Calculated properties

MgBe$_{2}$S$_{3}$ (space group Cc, monoclinic)
functional: PET-OMAD-S (machine-learned potential)
remark: without LO-TO splitting
maximum zone-center phonon frequency (no LO-TO splitting): 560 cm⁻¹

TiMnIrNi (space group Pmmm, orthorhombic)
functional: DFT (PBEsol)
remark: not the ground state; doubtful: it relaxed to a cell whose proportions differ from the given one's by over 8%
near-Fermi-level density of states (DOS, window half-width ≈ 0.2 eV): 1.032 states/eV per atom
mean Fermi speed: 3.043 10⁵ m/s
spin polarisation near the Fermi level: -7.99 %
Hill-averaged shear modulus G$_{H}$: 92.05 GPa
polycrystalline Young's modulus (Hill): 235.0 GPa
maximum local spin moment: 2.551 μ_B

TiRh$_{4}$Zn$_{2}$Al (space group P4/mmm, tetragonal)
functional: MS-PBEl
remark: doubtful: it includes the strain energy of another functional's geometry
enthalpy of formation: -0.8 eV atom⁻¹

HfNi6Sn (space group P-6m2)
functional: HSE06 hybrid DFT
near-Fermi-level density of states (DOS, window half-width ≈ 0.2 eV): 0.288 states/eV per atom

Ta$_{5}$Cr (space group P4/mmm, tetragonal)
functional: MS-PBEl
volume: 17 A^3/atom

Sr3Hf2PbO9 (space group P-3m1), on the lattice of Ba3Hf2PbO9
functional: TM
calculated direct band gap: 3.058 eV

Be$_{4}$Zn$_{3}$CdSe$_{8}$ (space group P1, triclinic)
functional: DFT (PBEsol)
volume: 20 A^3/atom

Cs2SeF2Cl4 (space group I4/mmm), +0.75% uniaxial strain along [110]
functional: DFT-LDA
strain energy: 0.082 meV atom⁻¹
uniaxial stress (tension positive): 0.160 GPa

La$_{2}$InAl (space group P4/mmm, tetragonal)
functional: r2SCAN meta-GGA
lowest optical phonon frequency at Γ (imaginary shown as negative): 78.32 cm⁻¹

ScInS$_{2}$ (space group R$\bar{3}$m, rhombohedral), under biaxial strain of -0.5% in the (0001) plane
functional: DFT (PBEsol)
strain energy: 0.450 meV atom⁻¹
avg. in-plane stress (+ = tension): -0.553 GPa

HfTaN$_{2}$ (space group I4$_{1}$/amd, tetragonal)
functional: HSE06 hybrid DFT
enthalpy of formation: -1.3 eV atom⁻¹

CuAgCdSnS$_{2}$Te$_{2}$ (space group C2, monoclinic)
functional: HSE06 hybrid DFT
calculated direct band gap: 0.578 eV
orientationally averaged effective hole mass (harmonic average): 0.246 m_0

chalcopyrite CdSnAs2 (space group I-42d), +1.6% biaxial strain in the (110) plane
functional: N12
remark: without LO-TO splitting
maximum zone-center phonon frequency (no LO-TO splitting): 216 cm⁻¹

Ti$_{2}$TaAl$_{3}$ (space group Pmmm, orthorhombic)
functional: EAM (force field)
remark: doubtful: it relaxed to a cell whose proportions differ from the given one's by over 8%; without LO-TO splitting
maximum zone-center phonon frequency (no LO-TO splitting): 262 cm⁻¹

CdHgZnTe3 (space group Imm2)
functional: DFT-LDA
enthalpy of formation: -0.3 eV atom⁻¹

CaPdF$_{5}$ (space group C2/c, monoclinic)
functional: DFT (PBEsol)
lowest optical phonon frequency at Γ (imaginary shown as negative): 28.48 cm⁻¹

In$_{4}$AlAs$_{5}$ (space group I$\bar{4}$, tetragonal), using the In$_{4}$AlP$_{5}$ cell parameters
functional: DFT (PBEsol)
calculated direct band gap: 0.646 eV

RbLiTlSb (space group R3m, rhombohedral)
functional: r2SCAN meta-GGA
volume: 34 A^3/atom

Na6Al2As3P (space group Cm)
functional: HSEsol
remark: doubtful: it includes the strain energy of another functional's geometry
mixing energy relative to Na$_{3}$AlAs$_{2}$ and Na$_{3}$AlP$_{2}$ in the Ibam structure: 0.748 meV atom⁻¹

Cu$_{2}$HfBr$_{6}$ (space group R$\bar{3}$, rhombohedral)
functional: DFT (PBEsol)
CBM effective mass: 0.78 m_0

YSO (space group Cmce)
functional: DFT-LDA
remark: doubtful: it includes the strain energy of another functional's geometry
enthalpy of formation: -3.0 eV atom⁻¹

RuPt (space group P4/mmm, tetragonal)
functional: r²SCAN+rVV10
volume: 14 A^3/atom

CaMgSi$_{2}$N$_{4}$ (space group I$\bar{4}$, tetragonal)
functional: SevenNet-0 (machine-learned potential)
enthalpy of formation: -1.2 eV atom⁻¹

Ta$_{4}$Nb$_{2}$C$_{5}$N (space group Cm, monoclinic)
functional: HISS
calculated energy band gap: 0.0 eV

zircon-type ScVO$_{4}$ (space group I4$_{1}$/amd, tetragonal)
functional: PET-OMat-S (machine-learned potential)
average lattice thermal conductivity at 300 K: 2.869 W/(m·K)
in-plane (⊥ c) lattice thermal conductivity at 300 K: 2.848 W/(m·K)
lattice thermal conductivity κ$_{L}$ along c at 300 K: 2.912 W/(m·K)
mean κ$_{lat}$ of the monoisotopic crystal at T = 300 K: 2.872 W/(m·K)

TaAu$_{6}$Al (space group P4/mmm, tetragonal), using the TaPt$_{6}$Al cell parameters
functional: TM
calculated energy band gap: 0.0 eV

BePbS$_{2}$ (space group Pmc2$_{1}$, orthorhombic)
functional: DFT (PBEsol)
enthalpy of formation: -0.7 eV atom⁻¹

IBrCl$_{2}$ (space group Cm, monoclinic)
functional: HSE06+D3(BJ)
volume: 34 A^3/atom

B$_{7}$P$_{2}$Bi$_{3}$Sb$_{2}$ (space group R3m, rhombohedral)
functional: HSE06 hybrid DFT
volume: 17 A^3/atom

Al$_{4}$SnSiSe$_{2}$ (space group I$\bar{4}$, tetragonal)
functional: DFT (PBEsol)
remark: doubtful
average electronic part of the relative permittivity: 12.08
long-wavelength refractive index n$_{∞}$ averaged over polarisation directions: 3.476

FePt (space group P4/nmm, tetragonal)
functional: HSE06 hybrid DFT
remark: doubtful: it relaxed to a cell whose proportions differ from the given one's by over 8%
lowest optical phonon frequency at Γ (imaginary shown as negative): 83.40 cm⁻¹

wurtzite MgSe (space group P6$_{3}$mc, hexagonal)
functional: DFT (PBEsol)
volume: 26 A^3/atom